With SevenNet-0 (machine-learned potential), we obtain for W2VSi2 (P4/mbm) an elastic stiffness coefficient c44 of 66.86 GPa, a VRH Poisson's ratio of 0.389, a vL (polycrystal) of 4.684 km s⁻¹, a vt (polycrystal) of 1.994 km s⁻¹ and a Debye temperature (elastic) of 276.6 K.
With PBEsol, we obtain for ordered Ba0.5Ca0.5Zn0.5Mg0.5 (F-43m) an elastic stiffness coefficient c44 of 15.85 GPa, a direction-averaged ωp of 3.111 eV, a ρ0λ averaged over transport directions of 21.82 10⁻¹⁶ Ω m², a VRH Poisson's ratio of 0.280, a vL (polycrystal) of 3.372 km s⁻¹ and a vt (polycrystal) of 1.865 km s⁻¹.
Calculations on Mg3Sc2O6 (R3m) with MACE-MPA-0+D3(BJ) (machine-learned potential) yield an elastic stiffness coefficient c44 of 47.96 GPa, a VRH Poisson's ratio of 0.340, a vL (polycrystal) of 7.886 km s⁻¹, a vt (polycrystal) of 3.883 km s⁻¹ and a Debye temperature (elastic) of 564.0 K.
With PBEsol, we obtain for WMo2Mn (F-43m) an elastic stiffness coefficient c44 of 115.8 GPa, a VRH Poisson's ratio of 0.314, a vL (polycrystal) of 6.010 km s⁻¹, a vt (polycrystal) of 3.130 km s⁻¹ and a Debye temperature (elastic) of 430.4 K.
Calculations on Hf3Ru2Fe (P4/mmm) with MACE-MPA-0 (machine-learned potential) yield an elastic stiffness coefficient c44 of 69.11 GPa, a VRH Poisson's ratio of 0.298, a vL (polycrystal) of 4.747 km s⁻¹, a vt (polycrystal) of 2.547 km s⁻¹ and a Debye temperature (elastic) of 332.4 K.
With PET-OMat-S (machine-learned potential), we obtain for ZrTi2VGe2 (P4mm) an elastic stiffness coefficient c44 of 62.79 GPa and a VRH Poisson's ratio of 0.328.
With SevenNet-l3i5 (machine-learned potential), we obtain for CoRh2Ir (I-4m2) an elastic stiffness coefficient c44 of 136.5 GPa, a VRH Poisson's ratio of 0.337, a vL (polycrystal) of 5.131 km s⁻¹, a vt (polycrystal) of 2.547 km s⁻¹ and a Debye temperature (elastic) of 357.4 K.
Calculations on TiPdGe (F-43m) with PBEsol yield an elastic stiffness coefficient c44 of 76.92 GPa, a VRH Poisson's ratio of 0.337, a vL (polycrystal) of 5.484 km s⁻¹, a vt (polycrystal) of 2.719 km s⁻¹ and a Debye temperature (elastic) of 353.5 K.
With PBEsol, we obtain for Na3AsSe4 (I-43m) an elastic stiffness coefficient c44 of 2.50 GPa and a vL (polycrystal) of 2.736 km s⁻¹.
With PBEsol, we obtain for ZrCu2Ga (Fm-3m) an elastic stiffness coefficient c44 of 58.00 GPa, a VRH Poisson's ratio of 0.370, a vL (polycrystal) of 4.915 km s⁻¹, a vt (polycrystal) of 2.234 km s⁻¹ and a Debye temperature (elastic) of 307.4 K.
Calculations on CoNiAg4 (P4/mmm) with EAM (force field) yield an elastic stiffness coefficient c44 of 62.11 GPa, a VRH Poisson's ratio of 0.342, a vL (polycrystal) of 4.237 km s⁻¹, a vt (polycrystal) of 2.076 km s⁻¹ and a Debye temperature (elastic) of 279.5 K.
Calculations on GaGe2Sb (I-42d) with PET-OMat-S (machine-learned potential) yield an elastic stiffness coefficient c44 of 35.80 GPa, a VRH Poisson's ratio of 0.245, a Vickers hardness predicted by an empirical model of 4.209 GPa, a vL (polycrystal) of 4.007 km s⁻¹, a vt (polycrystal) of 2.330 km s⁻¹ and a Debye temperature (elastic) of 255.8 K.
Calculations on SrBaNI (P-3m1) with PET-MAD-S 1.6 (machine-learned potential) yield an elastic stiffness coefficient c44 of 24.04 GPa, a VRH Poisson's ratio of 0.257, a vL (polycrystal) of 3.721 km s⁻¹, a vt (polycrystal) of 2.128 km s⁻¹ and a Debye temperature (elastic) of 228.4 K.
With SevenNet-0 (machine-learned potential), we obtain for HfTaSi2C4 (P3m1) an elastic stiffness coefficient c44 of 45.00 GPa and a VRH Poisson's ratio of 0.361.
With LDA, we obtain for In2Al2AsBi3 (P-4m2) an elastic stiffness coefficient c44 of 25.76 GPa, a VRH Poisson's ratio of 0.319, a vL (polycrystal) of 3.357 km s⁻¹, a vt (polycrystal) of 1.732 km s⁻¹ and a Debye temperature (elastic) of 183.7 K.
Calculations on ordered Ga0.75Al0.25As0.5Sb0.5 (R3m) with GAM yield an elastic stiffness coefficient c44 of 29.27 GPa, a VRH Poisson's ratio of 0.217, a Vickers hardness predicted by an empirical model of 4.755 GPa, a vL (polycrystal) of 4.325 km s⁻¹, a vt (polycrystal) of 2.600 km s⁻¹ and a Debye temperature (elastic) of 281.8 K.